First-principles data

- La2NiPd3Sb4 in P-4m2: r2SCAN states at the Fermi level 0.40 per eV per atom
- Ni₂Pt₃Ga₃ in No. 193: r2SCAN unscreened plasma energy of free electrons 3.93 eV, least unscreened plasma energy over polarisations 3.63 eV, lowest plasmon 17.94 eV, plasmonic quality −ε1/ε2 at 633 nm 0.14, sunlight absorbed by an opaque piece 44 %, daylight through a 10 nm film 28 %
- LiNbO3-type ZnTiO3 in R3c: r2SCAN hydrostatic bulk modulus 192 GPa
- Ag₅AuSn in No. 15: r2SCAN nearest neighbours (Ag–Ag) 2.77 Å, nearest neighbours (Ag–Au) 2.78 Å, nearest neighbours (Ag–Sn) 2.84 Å
- Zr₆Co₅Rh in No. 65: r2SCAN magnetisation 0.34 T, spin polarisation at Fermi level 51 %
- Y₃Zn in No. 63: r2SCAN formation energy -0.17 eV per atom
- Sr₂CrPuO₆ in No. 2: HSE06 computed least direct gap 2.52 eV
- NdTl in Pm-3m: r2SCAN interband ε2 (0.5 eV) 23, interband ε2 (0.75 eV) 36, interband ε2 (1 eV) 48, interband ε2 (1.25 eV) 46, interband ε2 (1.5 eV) 35, interband ε2 (2 eV) 25
- Ba₂NiCuP₂ in No. 187: r2SCAN states at the Fermi level 0.33 per eV per atom
- MgAg₂Zn₄ in No. 8: r2SCAN plasma frequency 6.35 eV, rms Fermi velocity 10.1 ×10⁵ m/s, resistivity times mean free path 13.1 ×10⁻¹⁶ Ω m², lowest plasma frequency 5.57 eV, highest plasma frequency 6.93 eV, resistivity times mean free path along best axis 11.4 ×10⁻¹⁶ Ω m²
- SrPbSiO4 in P212121: r2SCAN nearest neighbours (Si–O) 1.62 Å, nearest neighbours (Pb–O) 2.27 Å, nearest neighbours (Sr–O) 2.50 Å
- AgAu₂Sn₈ in No. 12: r2SCAN mean Bader basin volume (Ag) 21.6 Å³, mean Bader basin volume (Au) 25.0 Å³, mean Bader basin volume (Sn) 25.5 Å³
- Pd₂CuGe₄ in No. 166: r2SCAN reflectance (450 nm) 65 %, reflectance (550 nm) 67 %, reflectance (633 nm) 65 %, reflectance (650 nm) 66 %
- CsW(PO₄)₂ in No. 12: r2SCAN+U electron mass (along b) 1.5 m_e, electron mass (along a) 2.5 m_e
- C16H23N3O6 in P1: HSE06 computed least direct gap 3.61 eV, computed band gap with spin-orbit coupling 3.61 eV
- Na₆CuF₈ in No. 139: r2SCAN + SOC spin magnetisation 0.06 T